According to dielectric-dependent range-separated hybrid r²SCAN, the titanium adatom defect on an unsupported 2H-WS$_{2}$ monolayer with 2% in-plane biaxial tensile strain has a most stable charge with Fermi level in mid gap of 0.00 e, a highest stable charge of 2 e and a lowest stable charge of 0.00 e.
According to r2SCAN, diffusion of S along the fcc Rh Σ5 (310)[001] symmetric tilt GB (remark: this method missed its lab check) has a migration barrier of the pair of substitutional S and a vacancy on Rh sites (along [001]) of 1.16 eV, a migration barrier of the pair of substitutional S and a vacancy on Rh sites (along [1-30]) of 1.18 eV, a migration barrier of the S interstitial or interstitialcy (along [001]) of 1.26 eV and a migration barrier of the S interstitial or interstitialcy (along [1-30]) of 1.24 eV.
At the r²SCAN on r²SCAN+rVV10 geometries level, a C atom (bonded to 3 H and C; one of 3 alike) of intact adsorbed GaEt3 on bare AlN(10-10) (coverage 1.08 per nm²) (remark: at best metastable, as a reacted form is lower) shows a Bader charge of C (ground state) of -0.01 e, a Bader charge of C (with the core hole, counting its charge) of -1.07 e, an adsorbate's gain of Bader electrons with the core hole (which overstates the charge transfer) of 0.15 and a range of the initial-state C 1s shifts over the like atoms (highest less lowest) of 0.31 eV.
At the HSE06 level, a technetium dopant on a zirconium site in monoclinic zirconia (charge 0, spin 3/2, about C1 symmetry, nucleus: Tc with 6 O at 1.94 to 2.16 Å, part of the defect and with the most spin) (remark: transition-metal guests' couplings missed their lab check; the orbital term is left out, and may be large) shows an isotropic ⁹⁹Tc hyperfine coupling a of -341 MHz and an axial ⁹⁹Tc hyperfine coupling b (A∥ = a + 2b) of 7.80 MHz.
At the PBEsol on HSE06 geometries level, a complex of a manganese dopant on a gallium site and a cadmium dopant on a gallium site in wurtzite gallium nitride (charge -1, spin 2, about Cs symmetry, nucleus: Cd with 4 N at 2.17 to 2.22 Å, part of the defect, 3.1 Å from the atom with the most spin) shows a net spin on the atom (in its Voronoi cell) of 0.004 electrons.
At the HSE06 level, a complex of a titanium dopant on a hafnium site and a carbon dopant on an oxygen site in polar orthorhombic hafnium oxide (Pca2$_{1}$) (charge -1, spin 1/2, on the O site with 3 Hf at a mean 2.10 Å, about C1 symmetry, nucleus: Ti with 1 C at 1.89 Å and 6 O at 2.07 to 2.38 Å, part of the defect, 1.89 Å from the atom with the most spin) (remark: not checked against measurements; this charge is never the stable one; the electron may be partly the host's own) shows a quadrupole coupling eQVzz/h of ⁴⁷Ti of -52.0 MHz and a field-gradient asymmetry η of 0.68.
At the rev-vdW-DF2 level, the reaction Ta(CO)3* → Ta(CO)2* + CO* on N-terminated ε-TaN(10-11) (remark: this method puts whole depositions too far uphill) shows a reaction energy (each species adsorbed separately) of -0.09 eV.
At the RPBE//r²SCAN+rVV10 level, the etch step *Ti + *NH2 + HCl(g) → *Ti-Cl + NH3(g) (HCl turning NH2 into NH3; once the site has reacted with 2 HCl) on clean TiN(100) (1.16 nm² supercell) (remark: not checked against measurements; other bonds change too) shows a reaction energy (from the separated reactants to the separated products, at the best site found) of -1.41 eV.
At the r2SCAN level, Ta diffusion along the Σ7 (21-30)[0001] symmetric tilt grain boundary in hcp Ru (remark: this method missed its lab check) shows an energy of the substitutional Ta above the most stable state of Ta there of 0.00 eV, an energy of the pair of substitutional Ta and a vacancy on Ru sites above the most stable state of Ta there of 1.28 eV and an energy of the Ta interstitial or interstitialcy above the most stable state of Ta there of 1.12 eV.
According to r²SCAN on HSE06 geometries, Hg on Si's site in 4H-SiC (P63mc) (4H polytype, charge -1, spin 1/2, on the hexagonal site of Si, about C1 symmetry, nucleus: C with 4 Si at 1.88 to 1.89 Å, 2.87 Å from the atom with the most spin) has a net spin on the atom (in its Voronoi cell) of 0.070 electrons.
At the ωB97X-D3(BJ) level, the gas-phase ligand-exchange reaction Ni(CH$_{3}$)Cl + Al(CH$_{3}$)$_{3}$ → Ni(CH$_{3}$)$_{2}$ + Al(CH$_{3}$)$_{2}$Cl shows a transition-state entropy at 298 K and 1 bar (relative to the separated reactants, triplet path, step 2 of 2) of -169.2 J/(mol K) and a zero-point contribution to the transition-state enthalpy (relative to the separated reactants, triplet path, step 2 of 2) of 6.7 kJ/mol.
At the rev-vdW-DF2 level, Si2H6 adsorbed on Si-terminated tetragonal MoSi2(112) precovered with 3.6 (Cp) per nm² (supercell area of 1.65 nm²) (remark: this method missed its lab check on clean surfaces; the search may have missed a lower arrangement of the layer; the clean surface's cell may differ in width) shows a change in adsorption energy from the clean surface (positive if weaker) of 0.06 eV.
At the PBEsol on HSE06 geometries level, an N dangling bond (backed by two Si and one Ga) (charge -1; 1.3 Å into the amorphous Si3N4 from the interface at the metal face (0001) of Al0.25Ga0.75N; nearest its centre are N at 0.0 Å, Si at 1.7 Å and Si at 1.8 Å) in a stack of Si$_{3}$N$_{4}$/Al$_{0.25}$Ga$_{0.75}$N (polar faces) (remark: atoms' shifts narrowly missed their lab check; one small model of the interface) shows an initial-state N 1s binding-energy shift caused by the defect (one atom 2.9 Å from the defect's centre, the higher in value of 2 sorts there) of -0.49 eV, an initial-state N 1s binding-energy shift caused by the defect (one atom 3.0 Å from the defect's centre) of -0.47 eV, an initial-state N 1s binding-energy shift caused by the defect (one atom 3.1 Å from the defect's centre, the lower in value of 2 sorts there) of -0.68 eV, an initial-state N 1s binding-energy shift caused by the defect (mean over 2 atoms 3.1 Å from the defect's centre, the higher in value of 2 sorts there) of -0.47 eV, an initial-state Ga 2p binding-energy shift caused by the defect (one atom 3.2 Å from the defect's centre) of -0.39 eV and an initial-state Al 2p binding-energy shift caused by the defect (one atom 3.2 Å from the defect's centre) of -0.39 eV.
At the r²SCAN+rVV10//rev-vdW-DF2 level, the reaction IrCp(CO)2* → IrCp(CO)* + CO* on Ir(111) precovered with 7.4 O per nm² (1.61 nm² cell) (remark: the same calculation in rev-vdW-DF2 missed its lab check on clean surfaces' barriers) shows an activation barrier from the adsorbed reactant of 0.03 eV and an energy of the transition state relative to the gas-phase reactant of -2.85 eV.
At the LAK on r²SCAN geometries level, the 102 O atoms in non-crystalline In–Ga–Zn oxide with [In]:[Ga]:[Zn] = 2:3:1 (pristine, quenched model 7) (remark: such values missed their lab check; a learned potential made the glass) shows a mean size of the quadrupole coupling C_Q of ¹⁷O (over all) of 3.97 MHz, a mean size of the quadrupole coupling C_Q of ¹⁷O (over the 3 bonded to 2 metals) of 4.73 MHz, a mean size of the quadrupole coupling C_Q of ¹⁷O (over the 69 bonded to 3 metals) of 4.51 MHz and a mean size of the quadrupole coupling C_Q of ¹⁷O (over the 30 bonded to 4 metals) of 2.65 MHz.
At the ωB97M-V//r²SCAN+rVV10 level, the ligand transfer F* + Htfac → tfac* + HF (tfac = trifluoroacetylacetonate), which hands tfac to a top Ga atom (originally bonded to 3 F and 2 O) on fluorinated beta-Ga$_{2}$O$_{3}$(010), 11.6 F/nm² (1.37 nm² supercell) (remark: not checked against measurements; the surface is metastable, as it has a lower form) shows an adsorption energy before reaction (negative if bound) of -1.80 eV, a reaction energy (from the separated reactants to the separated products) of -0.78 eV and a reaction energy (from the separated reactants to the separated products, in the surface's lowest form found) of -0.93 eV.